Formula; Symmetry; Case; Functional; Calculated offset of the absorption edge above Eg [eV]; Refractive index n (λ = 589 nm); Birefringence value (Δn) at λ = 589 nm
SrV2O5; Pmmn; gap: HSE06, wavelength: 589, thickness: 500; an independent-particle absorption spectrum (r2SCAN+U, shifted to HSE06's gap); 0.07; 2.03; 0.135